Computed values

Formula  System  Method  Remark  Highest-frequency H vibrational mode (harmonic) [cm⁻¹]  Bader charge on H [e]
interstitial H in non-crystalline In-Sc oxide of metal ratio In:Sc = 5:1  charge -1, with H bonded to In at 1.88 Å, In at 1.97 Å, and 2.56 Å from the nearest O  r2SCAN  a learned potential made the glass; this method's wavenumbers just missed their lab check  1513  -0.47
interstitial H in amorphous In2O3 (in cells of 150 atoms)  charge -1, with H bonded to In at 1.78 Å, In at 1.99 Å, and 2.29 Å from the nearest O  r2SCAN  a learned potential made the glass; this method's wavenumbers just missed their lab check  1644  -0.41
one H substituting for O in amorphous SnO<sub>2</sub>  charge +1, with H bonded to Sn at 1.87 Å, Sn at 1.89 Å, and 2.41 Å from the nearest O  r2SCAN  a learned potential made the glass; this method's wavenumbers just missed their lab check  1686  -0.46